Computed values

Formula; Space group; Case; Method; Remark; Energy difference ΔE with respect to the C2/m arrangement having 38% dissimilar-atom pairs [meV atom⁻¹]
Sc₅In₂N₇; C2/m, No. 12; ordered C2/m structure with 33% unlike-atom pairs; PBE0; doubtful: it includes the strain energy of another functional's geometry; 0.804